Simulation summary

Calculations on the (100) surface of Cd₂MgLi₃Te₃Br₃ in Pmn2₁, orthorhombic with r²SCAN yield a surface energy σ of 0.22 J m⁻². With r2SCAN+rVV10, we obtain for the (101) surface of Al₃SbP₂ in Cc, monoclinic a surface energy σ of 0.96 J m⁻². Calculations on the (113̄) surface of Zn₇Hg₇GdLiSe₈S₈ in Cm, monoclinic with r2SCAN+rVV10 yield a surface energy σ of 0.48 J m⁻². Calculations on the (0001) surface of PbInNb₁₆Si₆C₈ in P6̄m2, hexagonal with r²SCAN yield a surface energy σ of 1.21 J m⁻². Calculations on the (101̄1) surface of Bi₄Pt₃Pd in P3̄m1, trigonal with GGA-PBEsol yield a surface energy σ of 0.75 J m⁻². Calculations on the (411) surface of Sr₃SbI₃ in I4₁32, cubic with r²SCAN yield a surface energy σ of 0.33 J m⁻². Calculations on the (011) surface of WO₂ in Pna2₁, orthorhombic with r2SCAN+U (remark: may be polar) yield a surface energy σ of 1.70 J m⁻². Calculations on the (011̄2) surface of Al₂CuCa₂Si₃ in P3m1, trigonal with GGA-PBEsol yield a surface energy σ of 0.84 J m⁻².